* Mn2GeWO6 (P-1): r2SCAN+U shear modulus of elasticity 55 GPa, elastic modulus 147 GPa
* Ru9Be3O4 (P3m1): r2SCAN shear modulus of elasticity 179.9 GPa, elastic modulus 447 GPa